MACE-MPA-0 (machine-learned potential) run on orthorhombic Ba1 Ni2 Si1 in Pmmn finished: minimum optical phonon frequency ω_min at the Γ point (imaginary modes negative) = 42.52 1/cm
PET-OMAD-S (machine-learned potential) run on trigonal B4 Bi1 P2 Sb1 in P3m1 finished: minimum optical phonon frequency ω_min at the Γ point (imaginary modes negative) = 55.88 1/cm
PBEsol run on MgZn5Se6 in P3m1 finished: minimum optical phonon frequency ω_min at the Γ point (imaginary modes negative) = 31.46 1/cm, mean electronic dielectric constant ε_∞ = 6.931, orientationally averaged refractive index in the long-wavelength limit = 2.633
SevenNet-l3i5 (machine-learned potential) run on Au2AgCu2In in P-6m2 finished: minimum optical phonon frequency ω_min at the Γ point (imaginary modes negative) = -39.92 1/cm
PBEsol run on tetragonal Li1 Pt2 Zr1 in P4/mmm finished: minimum optical phonon frequency ω_min at the Γ point (imaginary modes negative) = 105.6 1/cm
MACE-MPA-0 (machine-learned potential) run on ZrAu2Al in P63/mmc finished: minimum optical phonon frequency ω_min at the Γ point (imaginary modes negative) = 51.06 1/cm
MACE-MPA-0 (machine-learned potential) run on Mg5Y3 in I4/mmm finished: minimum optical phonon frequency ω_min at the Γ point (imaginary modes negative) = 81.33 1/cm
rVV10 run on monoclinic C₂H₃AuClN in P2₁/m, at 2 GPa finished: minimum optical phonon frequency ω_min at the Γ point (imaginary modes negative) = 27.93 1/cm